Simulation summary

Q: What does MACE-MPA-0 (machine-learned potential) give for μ-Ta6Co7 (remark: without LO-TO splitting)?
A: The top optical phonon is 283 cm⁻¹.